Calculated properties

When WP4O13 (space group P-1) is calculated with r2SCAN+rVV10, the hole DOS mass mdh is 9.7 mₑ, the effective density of states at the valence band edge at 300 K is 7.6e+20 cm⁻³ and the energy separation ΔE to the next valence band is 0.00 eV.
When BiSe2 (space group P1) is calculated with r2SCAN+rVV10, the hole DOS mass mdh is 1.6 mₑ, the effective density of states at the valence band edge at 300 K is 5e+19 cm⁻³ and the energy separation ΔE to the next valence band is 0.27 eV.
We ran r2SCAN+U+rVV10 on MnIF (space group P21/c) and found that its hole DOS mass mdh is 9.2 mₑ, its effective density of states at the valence band edge at 300 K is 7e+20 cm⁻³ and its VB1–VB2 splitting in the spin channel of the VBM is 0.00 eV.
When PtSeBr2 (space group P-1) is calculated with r2SCAN+rVV10, the hole DOS mass mdh is 3.3 mₑ, the effective density of states at the valence band edge at 300 K is 1.5e+20 cm⁻³ and the energy separation ΔE to the next valence band is 0.01 eV.
We ran r2SCAN+U+rVV10 on V(C4O4)F·2H2O (space group P21/c) and found that its hole DOS mass mdh is 7.1 mₑ, its effective density of states at the valence band edge at 300 K is 4.7e+20 cm⁻³ and its VB1–VB2 splitting in the spin channel of the VBM is 0.00 eV.
When MgGa2Br4 (space group C2/m) is calculated with r2SCAN+rVV10, the hole DOS mass mdh is 3.0 mₑ, the effective density of states at the valence band edge at 300 K is 1.3e+20 cm⁻³ and the energy separation ΔE to the next valence band is 0.78 eV.
When CaCe2I6 (space group C2/m) is calculated with r2SCAN+rVV10, the hole DOS mass mdh is 5.0 mₑ, the effective density of states at the valence band edge at 300 K is 2.8e+20 cm⁻³ and the VB1–VB2 splitting in the spin channel of the VBM is 0.00 eV.
When FeI2 (space group C2/m) is calculated with r2SCAN+U+rVV10, the hole DOS mass mdh is 3.1 mₑ, the effective density of states at the valence band edge at 300 K is 1.4e+20 cm⁻³ and the VB1–VB2 splitting in the spin channel of the VBM is 0.05 eV.
We ran r2SCAN+rVV10 on C2H2AgN7O4 (space group P212121) and found that its hole DOS mass mdh is 7.3 mₑ, its effective density of states at the valence band edge at 300 K is 5e+20 cm⁻³ and its energy separation ΔE to the next valence band is 0.00 eV.
When MgV6O5F19 (space group P1) is calculated with r2SCAN+U+rVV10, the hole DOS mass mdh is 12 mₑ, the effective density of states at the valence band edge at 300 K is 9.9e+20 cm⁻³ and the VB1–VB2 splitting in the spin channel of the VBM is 0.03 eV.
We ran r2SCAN+rVV10 on C14H10CdN6S2 (space group P-1) and found that its hole DOS mass mdh is 2.1 mₑ, its effective density of states at the valence band edge at 300 K is 7.5e+19 cm⁻³ and its energy separation ΔE to the next valence band is 0.10 eV.
When Cs2CdZnP2 (space group Ibam) is calculated with r2SCAN+rVV10, the hole DOS mass mdh is 1.6 mₑ, the effective density of states at the valence band edge at 300 K is 5.1e+19 cm⁻³ and the energy separation ΔE to the next valence band is 0.00 eV.
We ran r2SCAN+rVV10 on příbramite (CuSbSe2) and found that its hole DOS mass mdh is 3.1 mₑ, its effective density of states at the valence band edge at 300 K is 1.4e+20 cm⁻³ and its energy separation ΔE to the next valence band is 0.00 eV.
When Rh2S2IBr (space group Cm) is calculated with r2SCAN+rVV10, the hole DOS mass mdh is 4.5 mₑ, the effective density of states at the valence band edge at 300 K is 2.4e+20 cm⁻³ and the energy separation ΔE to the next valence band is 0.15 eV.
We ran r2SCAN+rVV10 on Li2S·5H2O (space group Cmcm) and found that its hole DOS mass mdh is 15 mₑ, its effective density of states at the valence band edge at 300 K is 1.5e+21 cm⁻³ and its energy separation ΔE to the next valence band is 0.00 eV.
We ran r2SCAN+rVV10 on PbWO4I (space group C2/m) and found that its hole DOS mass mdh is 3.2 mₑ, its effective density of states at the valence band edge at 300 K is 1.4e+20 cm⁻³ and its energy separation ΔE to the next valence band is 0.12 eV.
We ran r2SCAN+rVV10 on LaNI (space group C2/m) and found that its hole DOS mass mdh is 5.0 mₑ, its effective density of states at the valence band edge at 300 K is 2.8e+20 cm⁻³ and its energy separation ΔE to the next valence band is 1.29 eV.
We ran r2SCAN+rVV10 on V2O5 (space group Cmcm) and found that its hole DOS mass mdh is 17 mₑ, its effective density of states at the valence band edge at 300 K is 1.7e+21 cm⁻³ and its energy separation ΔE to the next valence band is 0.00 eV.
We ran r2SCAN+U on CaFeO2I (space group C2/m) and found that its hole DOS mass mdh is 3.9 mₑ, its effective density of states at the valence band edge at 300 K is 1.9e+20 cm⁻³ and its VB1–VB2 splitting in the spin channel of the VBM is 0.07 eV.
When C12H30O24Sm2 (space group P-1) is calculated with r2SCAN+rVV10, the hole DOS mass mdh is 9.2 mₑ, the effective density of states at the valence band edge at 300 K is 7e+20 cm⁻³ and the energy separation ΔE to the next valence band is 0.17 eV.
We ran r2SCAN+rVV10 on ZrSeS2 (space group P21/m) and found that its hole DOS mass mdh is 1.1 mₑ, its effective density of states at the valence band edge at 300 K is 2.9e+19 cm⁻³ and its energy separation ΔE to the next valence band is 0.22 eV.
We ran r2SCAN+rVV10 on CaSb4O4(SO4)2(OH)2·2H2O (space group C2/c) and found that its hole DOS mass mdh is 7.5 mₑ, its effective density of states at the valence band edge at 300 K is 5.2e+20 cm⁻³ and its energy separation ΔE to the next valence band is 0.01 eV.
When AlHCl4 (space group C2/c) is calculated with r2SCAN+rVV10, the hole DOS mass mdh is 6.7 mₑ, the effective density of states at the valence band edge at 300 K is 4.4e+20 cm⁻³ and the energy separation ΔE to the next valence band is 0.00 eV.
We ran r2SCAN+rVV10 on orthorhombic SiP2 (space group Pbam) and found that its hole DOS mass mdh is 1.4 mₑ, its effective density of states at the valence band edge at 300 K is 4e+19 cm⁻³ and its energy separation ΔE to the next valence band is 0.00 eV.